DFT results

Calculations on Fe4Co3Ni in P4/mmm, #123 with AM05 yield a density of states within about 0.2 eV of the Fermi level of 1.012 states/eV per atom, a spin polarisation near the Fermi level of -70.91 % and a largest spin moment on one atom of 2.695 μB.
With GGA-PBEsol, we obtain for PdFeCoNi in Pmm2, #25 a density of states within about 0.2 eV of the Fermi level of 1.036 states/eV per atom, a mean Fermi velocity of 2.717 10⁵ m/s, a spin polarisation near the Fermi level of -70.96 % and a largest spin moment on one atom of 2.716 μB.
Calculations on NbWO4 in Cmmm, #65 ((001) in-plane biaxial strain of +0.8%) with AM05 (remark: doubtful: the average over energy may be far from the value at the Fermi level itself, and can even change the other way) yield a density of states within about 0.2 eV of the Fermi level of 0.482 states/eV per atom.
With WC, we obtain for PdNi in R-3m a density of states within about 0.2 eV of the Fermi level of 1.671 states/eV per atom, a mean Fermi velocity of 2.758 10⁵ m/s, a spin polarisation near the Fermi level of -79.54 % and a largest spin moment on one atom of 0.812 μB.
Calculations on Ru2CTe in Pmn21, #31 ((001) in-plane biaxial strain of +1.6%) with LAK yield a density of states within about 0.2 eV of the Fermi level of 0.482 states/eV per atom.
Calculations on TaSiC2 in R3m, #160 with r2SCAN+rVV10 yield a density of states within about 0.2 eV of the Fermi level of 0.364 states/eV per atom and a mean Fermi velocity of 3.782 10⁵ m/s.
Calculations on Ta2Nb4C3 in P-3m1 with r²SCAN (remark: doubtful) yield a density of states within about 0.2 eV of the Fermi level of 0.253 states/eV per atom.
With r²SCAN, we obtain for L21 VCo2Sn a density of states within about 0.2 eV of the Fermi level of 0.805 states/eV per atom, a mean Fermi velocity of 1.757 10⁵ m/s, a spin polarisation near the Fermi level of 99.99 % and a largest spin moment on one atom of 1.191 μB.
With GGA-PBEsol, we obtain for Sr2CaFeO4 in Pmmm, #47 a density of states within about 0.2 eV of the Fermi level of 0.249 states/eV per atom, a spin polarisation near the Fermi level of -29.29 % and a largest spin moment on one atom of 2.905 μB.
With PBE+SOC, we obtain for rock-salt ScN in Fm-3m a density of states within about 0.2 eV of the Fermi level of 0.023 states/eV per atom.
Calculations on ordered W2Ga0.5Al0.5C in P-6m2, #187 (-0.5% uniaxial deformation along [0001]) with GGA-PBEsol yield a density of states within about 0.2 eV of the Fermi level of 0.547 states/eV per atom, an energy relative to the unstrained cell of 0.215 meV/atom and a uniaxial stress, positive in tension of -0.959 GPa.
With PBE+D3(BJ), we obtain for VReS4 in P-6m2 (-1.5% biaxial strain in the (0001) plane) a density of states within about 0.2 eV of the Fermi level of 0.800 states/eV per atom, an energy relative to the unstrained cell of 3.558 meV/atom and a mean in-plane stress, positive in tension of -2.709 GPa.
Calculations on LiAg2 in P-62m, #189 (-1.2% uniaxial deformation along [1-100]) with GGA-PBE (remark: doubtful: the k-mesh, or the interpolation on it, may be too coarse) yield a density of states within about 0.2 eV of the Fermi level of 0.249 states/eV per atom.
Calculations on Ge3C in R3m, #160 with WC yield a density of states within about 0.2 eV of the Fermi level of 0.153 states/eV per atom and a mean Fermi velocity of 4.346 10⁵ m/s.
Calculations on NbMoSSe3 in P3m1 (-0.5% biaxial strain in the (0001) plane) with PBE+SOC yield a density of states within about 0.2 eV of the Fermi level of 0.453 states/eV per atom.
With GGA-PBE, we obtain for ordered Ge0.75Sn0.25 in P-4m2, #115 (+1.2% uniaxial deformation along [110]) a density of states within about 0.2 eV of the Fermi level of 0.067 states/eV per atom, an energy relative to the unstrained cell of 0.753 meV/atom and a uniaxial stress, positive in tension of 0.794 GPa.
With GGA-PBE, we obtain for W4Mo3 in Fmm2, #42 ((001) in-plane biaxial strain of -0.5%) a density of states within about 0.2 eV of the Fermi level of 0.533 states/eV per atom.
Calculations on WS3 in Imma (+1% biaxial strain in the (010) plane) with optB88-vdW yield a density of states within about 0.2 eV of the Fermi level of 0.571 states/eV per atom.
With r2SCAN+D3(BJ), we obtain for GaAlBi2 in P3m1 (-3% uniaxial strain along [0001]) a density of states within about 0.2 eV of the Fermi level of 0.029 states/eV per atom.
With GGA-PBE, we obtain for monoclinic TaTe2 in C2/m, #12 (-4.5% uniaxial deformation along [100]) a density of states within about 0.2 eV of the Fermi level of 0.346 states/eV per atom.
Calculations on a sheet of FeNbSe4 with LDA (VWN) yield a density of states within about 0.2 eV of the Fermi level of 0.271 states/eV per atom.
With revPBE, we obtain for Ag3Cu3Sn2 in Pm, #6 ((001) in-plane biaxial strain of -1.5%) a density of states within about 0.2 eV of the Fermi level of 0.296 states/eV per atom and a mean in-plane stress, positive in tension of -1.984 GPa.
With GGA-PBEsol, we obtain for TaMoS3Se in P3m1 a density of states within about 0.2 eV of the Fermi level of 0.430 states/eV per atom.
Calculations on Hf3GeSn2 in P-6m2, #187 with GGA-PBE yield a density of states within about 0.2 eV of the Fermi level of 0.457 states/eV per atom.